With PET-MAD-S 1.6+D3(BJ) (machine-learned potential), we obtain for Na4I3Cl (Pm-3m) (remark: without LO-TO splitting) a top zone-centre optical mode of 171 1/cm.
Calculations on tetragonal AlIn2P2As (I-4m2) with PBE yield a wavenumber of the lowest-lying optical phonon at the Brillouin zone centre (negative if imaginary) of 55.26 1/cm.